Calculations on Y2Al3Ge2 [C2/m] with r2SCAN yield an average Y Bader charge of 1.50 e, an average Al Bader charge of 0.16 e and an average Ge Bader charge of -1.74 e.

Calculations on La2NI2Br [C2/m] with r2SCAN+rVV10 yield an average La Bader charge of 1.87 e, an average N Bader charge of -1.72 e, an average I Bader charge of -0.65 e and an average Br Bader charge of -0.72 e.